First-principles data

We ran DFT-HSE06 on a Ga vacancy with added 3 H near the interface of amorphous SiO2 on amorphous InGaZnO4 (2.6 Å into the amorphous InGaZnO4 from interface 1) (remark: one site in one model; the glass itself may hold the carrier; the passivant doesn't stay bonded at the defect; includes a wider rearrangement of the stack; an unsure charge correction; this method missed its lab check) and found that its ε(+6/+5) − E_VBM, a-InGaZnO4 is 0.02 eV and its ε(+5/+2) − E_VBM, a-InGaZnO4 is 0.81 eV.